## ordered Ca4NPTe0.5Se0.5 (space group Amm2, #38)
MACE-MPA-0 (machine-learned potential) results
remark: doubtful: the cell and its end members may not have kept one structure
energy of mixing from Ca4NPTe and Ca4NPSe in the Cmcm structure: 1.881 meV/atom